| compound | symmetry | system | theory | remark | result |
|---|---|---|---|---|---|
| hexagonal CSi | P63mc | interstitial N at the core of the basal 90° Shockley partial dislocation with Si core atoms, 4H polytype, Burgers vector 1/3⟨1-100⟩, line along ⟨11-20⟩, glide plane (0001), core structure: glide set, with the double-period reconstruction, one defect per 12.3 Å of line | DFT-r2SCAN | not checked against measurements | +1/-1 charge-state transition energy at the dislocation core, referenced to the bulk valence band edge 1.59 eV; Fermi level above the bulk VBM at which the defect in the bulk changes between charge states +3 and +1 0.36 eV; Fermi level above the bulk VBM at which the defect in the bulk changes between charge states +1 and 0 0.58 eV; Fermi level above the bulk VBM at which the defect in the bulk changes between charge states 0 and -1 1.67 eV |
| cubic SZn | F-43m | substitutional Cl on the S site at a perfect screw dislocation, Burgers vector 1/2⟨110⟩, line along ⟨110⟩, core structure: shuffle set, in the middle of a six-membered ring, one defect per 15.2 Å of line | DFT-r2SCAN | not checked against measurements | +1/-1 charge-state transition energy at the dislocation core, referenced to the bulk valence band edge 2.32 eV |
| cubic AsGa | F-43m | oxygen replacing arsenic at the gallium core of the Lomer edge dislocation, Burgers vector 1/2⟨110⟩, line along ⟨110⟩, glide plane (001), core structure: 5/7 ring, one defect per 16.0 Å of line | DFT-r2SCAN | not checked against measurements; the crystal between the cell's cores is strongly sheared | Fermi level above the bulk VBM at which the defect in the bulk changes between charge states +1 and -1 0.72 eV |
| hexagonal GaN | P63mc | Cu replacing Ga at an edge-type threading dislocation with an a-type Burgers vector, Burgers vector 1/3⟨11-20⟩, line along [0001], glide plane (1-100), core structure: 8 ring, one defect per 10.4 Å of line | HSE06 on r2SCAN geometries | not checked against measurements | Fermi level above the bulk VBM at which the defect in the bulk changes between charge states -1 and -2 2.94 eV |
| cubic Si | Fd-3m | Si-site Re impurity at the 90-degree Shockley partial dislocation, Burgers vector 1/6⟨112⟩, line along ⟨110⟩, glide plane (111), core structure: glide set, with the single-period reconstruction, one defect per 15.4 Å of line | DFT-r2SCAN | not checked against measurements | 0/-1 charge-state transition energy at the dislocation core, referenced to the bulk valence band edge 0.35 eV; Fermi level above the bulk VBM at which the defect in the bulk changes between charge states 0 and -1 0.21 eV |
| hexagonal AlN | P63mc | O interstitial at the c-type screw TD, Burgers vector b = [0001], ξ ∥ [0001], most stable core structure found, defect spacing of 10.0 Å along the dislocation line | HSE06 on r2SCAN geometries | not checked against measurements | Fermi level above the bulk VBM at which the defect in the bulk changes between charge states 0 and -2 3.32 eV |
| cubic AlAs | F-43m | O_As substitutional defect at a 30° Shockley partial with Al core, Burgers vector 1/6⟨112⟩, line along ⟨110⟩, glide plane (111), core structure: glide set, with its core atoms paired along the line, one defect per 16.1 Å of line | DFT-r2SCAN | not checked against measurements | Fermi level above the bulk VBM at which the defect in the bulk changes between charge states +1 and 0 1.14 eV; Fermi level above the bulk VBM at which the defect in the bulk changes between charge states 0 and -1 1.29 eV |
| cubic Ge | Fd-3m | interstitial nitrogen atom at a 90° Shockley partial dislocation, Burgers vector 1/6⟨112⟩, line along ⟨110⟩, glide plane (111), core structure: glide set, with the double-period reconstruction, one defect per 16.1 Å of line | DFT-r2SCAN | not checked against measurements | Fermi level above the bulk VBM at which the defect in the bulk changes between charge states +1 and -1 0.11 eV |